Simulation summary

Calculations on the (10$\bar{1}$1) facet of rhombohedral AgBiSe$_2$ (space group R$\bar{3}$m) (top layer half a layer of Ag, then Se) with r2SCAN meta-GGA yield a theoretical band gap energy at the crystal face of 0.49 eV.
With r2SCAN meta-GGA, we obtain for the (310) facet of MgCd$_2$O$_3$ (space group Cmc2$_1$) (top layer O, then MgCd$_2$O$_2$) a theoretical band gap energy at the crystal face of 0.99 eV.
With r²SCAN+rVV10, we obtain for the (01-1) surface of Sb8Se9S3 (space group P-1) (ending in 2 Se over 2 Se) a theoretical band gap energy at the crystal face of 1.03 eV.
With r2SCAN meta-GGA, we obtain for the (001) facet of CoGa$_2$S$_4$ (space group I$\bar{4}$) (top layer half a layer of Ga, then 2 S) a theoretical band gap energy at the crystal face of 0.84 eV.